Crystal & Space group & Case & Theory & Remark & Result \\
\hline
CdSn$_3$At$_8$ & Pm & - & r2SCAN+rVV10 & - & ΔE$_f$ -0.66 eV atom⁻¹ \\
OsBiSe & P2$_1$/c & (010) facet, 9.6 Å film & WC & - & E$_{vac}$ − E$_F$ 4.52 eV \\
Ga$_7$P$_3$Sb$_4$ & Cm & substitutional boron on the gallium site (site 1 of 7), 1 in 21 & DFT-r2SCAN & - & substitution energy E$_{sub}$ 1.19 eV \\
MgCd5STe5 & P3m1 & neutral Cd-on-Te antisite (site 1 of 5), 36-atom cell & DFT-HSE06 & doubtful & total spin magnetic moment of the cell 2 μB \\